free-standing (101) slab of polar orthorhombic (Pca21) HfO2 with 12 cation layers, bulk polarization along c, pristine surfaces by PBEsol on r²SCAN+rVV10 geometries (remark: not checked against measurements) => bulk energy difference ΔE, parent phase minus monoclinic (P21/c) phase 60.0 meV per cation
free-standing (001) slab of polar orthorhombic (Pca21) ZrO2 with 6 cation layers, polar c axis, 1 H2O adsorbed on each surface per 27 Å² cell, surfaces labeled by the as-cut polarization by one-shot HSE06 on r²SCAN+rVV10 orbitals and geometries (remark: not checked against measurements) => bulk energy difference ΔE, parent phase minus monoclinic (P21/c) phase 62.4 meV per cation
free-standing (111) slab of polar orthorhombic (Pca21) Hf0.5Zr0.5O2 with 5 cation layers, c is the polar axis, cation planes alternate between Hf and Zr, added ion pairs (H⁺ on the negative surface, OH⁻ on the positive), 3 per 1×2 cell of 91 Å² by r²SCAN on r²SCAN+rVV10 geometries (remark: not checked against measurements) => bulk energy difference ΔE, parent phase minus monoclinic (P21/c) phase 54.6 meV per cation